Computed values

Within DFT (r2SCAN), monoclinic Sr2SO5 (space group #5) (remark: doubtful: the cell and its end members may not have kept one structure) is found to have a ΔH_mix relative to SrS3 (Aea2) and SrO3 (Aea2) of -290.4 meV atom⁻¹.